Computed values

Q: What does DFT (PBEsol) give for AlP in Pa3̄, #205?
A: The polycrystalline Poisson's ratio ν (Hill average) is 0.257, the Vickers hardness predicted by an empirical model is 7.498 GPa, the polycrystalline longitudinal sound velocity is 7.668 km s⁻¹, the polycrystalline transverse sound velocity is 4.386 km s⁻¹ and the elastic-constant Debye temperature TD is 547.2 K.
In the lab, AlP (F-43m) shows a microindentation hardness of 5.5 GPa and a Debye temperature of 687 K (300 K).

Task: estimate the DFT (PBE) result for BCr₂LaO₆ in R32, #155 ([11̄00], [0001] shear strain component = +1.5%).
Answer: magnetic moment 0.00 Bohr magnetons per atom

Task: estimate the MACE-MPA-0 (machine-learned potential) result for Bi₂MgMn in P4/nmm, #129 (remark: doubtful: it relaxed to a cell whose proportions differ from the given one's by over 8%).
Answer: mean atomic volume 24.8 A^3/atom

Q: What does DFT (PBEsol) give for an ultrathin sheet of NbSe₂?
A: The lowest optical phonon frequency at Γ (imaginary shown as negative) is 142.4 cm^-1.